DFT results

PBE predicts that hexagonal hafnium diboride has a resistivity times mean free path, ρλ (along c) of 22.66 10⁻¹⁶ Ω m².